Simulation summary

With DFT-PBE, we obtain for AlSb (#187) (on the lattice of InSb) a mean distance to the nearest neighbour of 3.395 Å and a mean distance from the Al site to its 12 nearest neighbours of 3.396 Å.
Calculations on W2TeO9 (#65) (+4.5% shear strain between [100] and [001]) with DFT-PBE yield a mean distance to the nearest neighbour of 1.917 Å, a shortest distance from W to its first shell of neighbours of 1.916 Å and a longest distance from W to its first shell of neighbours of 1.920 Å.
With DFT-PBE, we obtain for ZnAl2O4 spinel (Fd-3m) (+3% biaxial strain in the (001) plane, other dimensions held) a mean distance to the nearest neighbour of 1.956 Å, a shortest distance from O to its first shell of neighbours of 1.945 Å and a longest distance from O to its first shell of neighbours of 2.024 Å.
With DFT-PBE, we obtain for LaPb3 (#221) (on the lattice of LaSn3) a mean distance to the nearest neighbour of 3.408 Å and a mean distance from the Pb site to its 12 nearest neighbours of 3.408 Å.